First-principles data

Task: estimate the r²SCAN result for Cu2MgSiSe4 in Pmn2_1.
Answer: E_form -0.64 eV atom⁻¹

Q: What does r2SCAN+SOC give for Au3FrS2 in P-3m1?
A: The E_form is -0.55 eV atom⁻¹.

Q: What does PBEsol give for TiZrSb in P4/nmm?
A: The E_form is -0.71 eV atom⁻¹.

Task: estimate the r²SCAN result for ZnMgCa in I4mm.
Answer: E_form -0.14 eV atom⁻¹

Q: What does RPA@r2SCAN give for MgSiF6 in Fm-3m?
A: The E_form is -3.56 eV atom⁻¹.

Task: estimate the PET-OMat-S (machine-learned potential) result for BeLiSb in P6_3mc.
Answer: E_form -0.26 eV atom⁻¹

Q: What does r2SCAN+D4 give for ordered Cd0.5Hg0.5S0.75Te0.25 in Pc?
A: The E_form is -0.49 eV atom⁻¹.

Q: What does GAM give for YCd2SbO6 in R3 (remark: doubtful: it includes the strain energy of another functional's geometry)?
A: The E_form is -1.67 eV atom⁻¹.

Task: estimate the rMS-RPBEl result for ordered Cd0.5Hg0.25Zn0.25Se in P3m1.
Answer: E_form -0.45 eV atom⁻¹

In experiments on ZrTiO4 (Pbcn), the formation enthalpy is -2024.1 kJ/mol (298 K).
Q: What does PBEsol give for ordered Ti0.5Zr0.5O2 in Pmc2_1?
A: The E_form is -3.21 eV atom⁻¹.

Task: estimate the PBEsol result for InSbO4 in I4_1/amd.
Answer: E_form -1.30 eV atom⁻¹

Task: estimate the MS0 result for Fe3YLa2Si6 in C2/m.
Answer: E_form -0.40 eV atom⁻¹

Task: estimate the r2SCAN-L result for MoW2SiC4 in P3m1.
Answer: E_form 0.32 eV atom⁻¹

Task: estimate the HSE06 result for Al6Cu2Ru3Fe in I4mm.
Answer: E_form -0.55 eV atom⁻¹

Q: What does optB88-vdW give for MgLaCu2 in P63/mmc (remark: doubtful: it includes the strain energy of another functional's geometry)?
A: The E_form is -0.18 eV atom⁻¹.

Q: What does HSE06 give for ZnBeGe2As4 in I-4?
A: The E_form is -0.24 eV atom⁻¹.

Task: estimate the PBEsol result for HgBaSe2 in Amm2.
Answer: E_form -1.17 eV atom⁻¹

Task: estimate the PBEsol result for Au4Zr in I4/m.
Answer: E_form -0.47 eV atom⁻¹

Q: What does PBEsol give for ZrSi5N8 in R-3m?
A: The E_form is -0.98 eV atom⁻¹.

Q: What does HSE06 give for Mo3Ru2Cu3 in Amm2 (remark: doubtful: it includes the strain energy of another functional's geometry)?
A: The E_form is 0.35 eV atom⁻¹.

Q: What does LDA give for ordered Ga1.5Al1.5PBi2 in P3m1 (remark: doubtful: it includes the strain energy of another functional's geometry)?
A: The E_form is -0.02 eV atom⁻¹.

Task: estimate the MS-B86bl result for Ga4Ca in I4/mmm.
Answer: E_form -0.40 eV atom⁻¹

Task: estimate the optB88-vdW result for TlMgNaF4 in I4mm.
Answer: E_form -3.01 eV atom⁻¹

Q: What does PET-OMat-S (machine-learned potential) give for In2GeSTe2 in P3m1?
A: The E_form is -0.25 eV atom⁻¹.

Task: estimate the AM05 result for Pb5GeSe6 in C2/m (remark: doubtful: it includes the strain energy of another functional's geometry).
Answer: E_form -0.46 eV atom⁻¹

Task: estimate the r²SCAN result for TaScN2 in P6_3/mmc.
Answer: E_form -1.87 eV atom⁻¹

Q: What does vdW-DF2 give for Sn3ZrSSe7 in P3m1?
A: The E_form is -0.55 eV atom⁻¹.

Q: What does r²SCAN give for VTiSeTe3 in P3m1 (remark: doubtful: it includes the strain energy of another functional's geometry)?
A: The E_form is -0.64 eV atom⁻¹.

Q: What does r2SCAN+D3(BJ) give for In2MgS4 in P-42m?
A: The E_form is -1.07 eV atom⁻¹.

Q: What does AM05 give for ordered Nb4Al0.5Ga0.5Ge in P422?
A: The E_form is -0.36 eV atom⁻¹.

Task: estimate the LDA result for SnHfS2Te2 in P3m1 (remark: doubtful: it includes the strain energy of another functional's geometry).
Answer: E_form -0.71 eV atom⁻¹

Q: What does MACE-MPA-0 (machine-learned potential) give for YAlN2 in P3m1?
A: The E_form is -1.27 eV atom⁻¹.